RPA@r2SCAN predicts that V2Ni2PtPd (space group Pmm2) has an E_mix (ref. V2Pt3Pd and V2Ni3Pd, both Pmm2) of -15.06 meV/atom.